Q: What does PBEsol+D3(BJ) give for a CdHg2S2Se(010) slab (Cmc21, no. 36) (thickness t = 3.6 Å)?
A: The VBM depth below vacuum is 5.3 eV.

Task: estimate the r2SCAN result for a (100)-oriented slab of Ba2CdB2O6 (approximately 8 Å thick).
Answer: VBM depth below vacuum 4.3 eV